DFT results

Fe4Zn3 [#139] by DFT-PBEsol => elastic constant C13 121.3 GPa, elastic constant C33 167.9 GPa, elastic constant C44 102.3 GPa, largest on-site spin moment 2.146 Bohr magnetons, Poisson's ratio (Hill) 0.312
cubic Nb3Sn, Au_Nb defect, site fraction 1/24 by vdW-DF (remark: doubtful: it includes the strain energy of another functional's geometry) => substitution energy E_sub 0.05 eV
Al2CoHf [#123], V_Co× defect, calculated in a cell of 32 atoms by DFT-r2SCAN (remark: doubtful) => average outward breathing displacement of the defect's nearest neighbours -0.040 Å, largest host-atom relaxation distance 0.082 Å
IrV3Zr2(10-10) surface [#194], 4.4 Å thin film by DFT-r2SCAN => mean nearest-neighbour distance 2.503 Å, distance between the top and bottom atomic planes of the slab 2.819 Å, closest atom–atom distance 2.299 Å
Al2HgSeTe3 [#1], V_Al× defect (site 1 of 2), calculated in a cell of 35 atoms by DFT-PBEsol (remark: doubtful) => calculated widest band gap in the vicinity of the Fermi level 0.306 eV
Ag6Mg5Y(001) surface [#10], 7.1 Å thin film by DFT-r2SCAN => surface energy γ 0.91 J m-2
Bi3S6Sb, (110)-oriented film, ~8 Å thick, indexed on the ordered crystal's axes, outermost S replaced by Te by HSEsol => calculated minimum direct band gap 0.977 eV
LiNbO3-type O3SnZn by DFT-PBEsol (remark: doubtful) => ε_∞ (isotropic average) 4.901, n_avg (long-wavelength limit, mean over directions) 2.214
Mg3S2Se5Zn4 [#160], Sb_S defect (next to 4 Zn), site fraction 1/6 by DFT-r2SCAN => total magnetic moment per cell 1 Bohr magnetons, largest on-site spin moment 0.262 Bohr magnetons
GaNi3Pt4(100) surface [#139], 5.8 Å thin film by DFT-HSE06 (remark: doubtful: the cells may be in different spin or electronic states, so their differences needn't come from the stated change) => vacuum work function 4.77 eV
Al3CuGe2Mg3 [#189] by DFT-PBEsol (remark: without LO-TO splitting) => highest-frequency Γ mode without LO–TO splitting 326 cm⁻¹
Cd3PbSe4 [#6], As_Se defect (site 1 of 4), 12.5% As substitution by DFT-HSE06 => calculated widest band gap in the vicinity of the Fermi level 0.569 eV, calculated highest occupied to lowest unoccupied eigenvalue gap 0.000 eV
chalcopyrite BCuSe2(110) surface, 3.7 Å thin film by r2SCAN+D3(BJ)-ATM => calculated band gap E_g 2.16 eV
TiWCr2N2 [P4mm], (110) surface, 8.3 Å film by HSE12+SOC => vacuum work function 3.80 eV
Co4CuNi(11-20) surface [#156], 6.1 Å thin film by DFT-PBEsol => electronic density of states near the Fermi level (within about 0.2 eV) 1.113 states/eV per atom, degree of spin polarisation around E_F -76.38 %, largest on-site spin moment 1.925 Bohr magnetons
Mo3Ta2(0001) surface [#166], 9.3 Å thin film by DFT-HSE06 (remark: doubtful: it includes the strain energy of another functional's geometry) => surface energy γ 3.88 J m-2